At the GGA-PBEsol level, Mg2BeBN3 in P6_3/mmc, no. 194 shows a hole effective mass mh* harmonically averaged over directions of 1.169 m_e.
At the GGA-PBEsol level, ordered Lu2Se2.5S0.5 in Pm, no. 6 shows a hole effective mass mh* harmonically averaged over directions of 0.573 m_e, a VRH shear modulus G of 21.55 GPa, a VRH Young's modulus of 54.74 GPa, a ν_VRH of 0.270 and an aggregate compressional wave velocity VP of 3.086 km s⁻¹.
According to r²SCAN, CaCu2SiS4 in I-42m, no. 121 has a hole effective mass mh* harmonically averaged over directions of 0.847 m_e.
According to GGA-PBEsol, LuH2S2Cl in P2_1/m, no. 11 (remark: doubtful) has a hole effective mass mh* harmonically averaged over directions of 0.779 m_e.
At the TASK level, RbCa2O6I in R-3, no. 148 (remark: doubtful) shows a hole effective mass mh* harmonically averaged over directions of 4.593 m_e.
At the BEEF-vdW level, Cd3PbSTe3 in P3m1, no. 156 shows a hole effective mass mh* harmonically averaged over directions of 0.372 m_e.
At the r²SCAN level, ordered Cd0.25Mg0.75O in R-3m, no. 166 (remark: doubtful) shows a hole effective mass mh* harmonically averaged over directions of 1.005 m_e.
At the HSE level, BeInAlSe2S2 in C2 shows a hole effective mass mh* harmonically averaged over directions of 0.588 m_e and a ΔE_mix vs. I-4 BeInAlSe4 and I-4 BeInAlS4 of 4.757 meV atom⁻¹.